First-principles data

Task: estimate the HSEsol result for monoclinic Zn3Be2SeSTe3 (Pm, no. 6) (remark: doubtful: it includes the strain energy of another functional's geometry).
Answer: energy of mixing from Be2Zn3Se2Te3 and Be2Zn3S2Te3 in the Cm structure 0.725 meV/atom